Calculated properties

HfCrP [P-62m] by GGA-PBEsol -> formation energy -1.00 eV per atom
Sc6PtTe2 [P-62m] by GGA-PBEsol -> formation energy -0.92 eV per atom
CsPdTe [C2/m] by HSE (remark: doubtful: it includes the strain energy of another functional's geometry) -> formation energy -0.87 eV per atom
Co3NiAu2Cu2N2 [Fmmm] by r²SCAN -> formation energy 0.01 eV per atom
Fr2KI3 [P-3m1] by PET-MAD-S 1.6 (machine-learned potential) -> formation energy -1.80 eV per atom
V4Ni3 [P6/mmm] by r²SCAN -> formation energy -0.19 eV per atom
In4AsPSb2 [I-4] by GAM -> formation energy -0.05 eV per atom
AgCd2AlSe4 [I-42m] by r2SCAN+D3(BJ)-ATM (remark: doubtful: it includes the strain energy of another functional's geometry) -> formation energy -0.73 eV per atom
Ti2Ru5Al3 [P2/m] by PET-OMat-S (machine-learned potential) -> formation energy -0.72 eV per atom
Ba2TaO4 [I4/mmm] by HSE (remark: doubtful: it includes the strain energy of another functional's geometry) -> formation energy -2.84 eV per atom
W5Mo [C2/m] by PET-OMat-S (machine-learned potential) -> formation energy 0.00 eV per atom
Rb3O4F [I4/mmm] by r2SCAN+D3(BJ) (remark: doubtful: it includes the strain energy of another functional's geometry) -> formation energy -1.34 eV per atom
SrCaInN [Cmcm] by BLYP (remark: doubtful: it includes the strain energy of another functional's geometry) -> formation energy -0.71 eV per atom
Sr2Li2CuAgO4 [C2] by HSE -> formation energy -1.70 eV per atom
MgCdHg3O5 [Cm] by r²SCAN -> formation energy -0.96 eV per atom
Cd4Hg3ZnS8 [Pm] by HSE -> formation energy -0.60 eV per atom
LaO2 [P-1] by HSE (remark: doubtful: it includes the strain energy of another functional's geometry) -> formation energy -2.82 eV per atom
Be2ZnCdSTe3 [C2] by MACE-MPA-0 (machine-learned potential) -> formation energy -0.46 eV per atom
BiSb3V4O16 [P2] by r²SCAN -> formation energy -2.07 eV per atom
Ti4W [P21/m] by GGA-PBEsol -> formation energy 0.04 eV per atom
Hf6InGaN [F-43m] by PET-OMat-S (machine-learned potential) -> formation energy -0.53 eV per atom
Mo2STe3 [Pm] by DFT-LDA (remark: doubtful: it includes the strain energy of another functional's geometry) -> formation energy -0.41 eV per atom
CrTi2ZrN4 [R3m] by BLYP (remark: doubtful: it includes the strain energy of another functional's geometry) -> formation energy -1.52 eV per atom
LaY3Te4O4 [C2] by SevenNet-0 (machine-learned potential) -> formation energy -2.40 eV per atom
Ti5C2N3 [Immm] by WC (remark: doubtful: it includes the strain energy of another functional's geometry) -> formation energy -1.72 eV per atom
rock-salt InAs [Fm-3m] by r²SCAN -> formation energy -0.16 eV per atom; vs expt.: InAs (zincblende, F-43m): formation enthalpy -57.7 kJ/mol (300 K)
Hf6CN5 [C2/m] by MACE-MPA-0 (machine-learned potential) -> formation energy -1.73 eV per atom
HfNiRu5Zn [Amm2] by MACE-MPA-0 (machine-learned potential) -> formation energy -0.04 eV per atom
Fe3Sn [P63/mmc] by HSE (remark: doubtful: it includes the strain energy of another functional's geometry) -> formation energy 0.07 eV per atom
MgGa2SiN4 [I-42m] by r²SCAN -> formation energy -0.98 eV per atom
AuN2Te [P-1] by PET-OMat-S+D3(BJ) (machine-learned potential) -> formation energy -0.02 eV per atom
PtSnTe [Pca21] by PET-OMAD-S (machine-learned potential) -> formation energy -0.53 eV per atom